MS2 predicts that SrTa₂O₆ (strontium metatantalate) (space group P-31m) has a calculated direct gap Eg,dir of 4.672 eV. Experimentally, SrTa2O6 (orthorhombic, Pnma) has a band gap of 4.4 eV.

mTASK predicts that rocksalt zinc oxide (space group Fm-3m) (-0.75% uniaxial strain along [001]) has a calculated direct gap Eg,dir of 3.768 eV. Experiment gives unstrained ZnO (P63mc) a band gap of 3.2 eV (bulk).

AM05 predicts that the strontium bismuth zirconium oxide SrBi₂ZrO₆ (space group R3) has a calculated direct gap Eg,dir of 3.222 eV.

DFT (r2SCAN) gives GaAlB₂N₄ (space group Amm2) (+1.6% biaxial strain in the (001) plane) a calculated direct gap Eg,dir of 3.588 eV.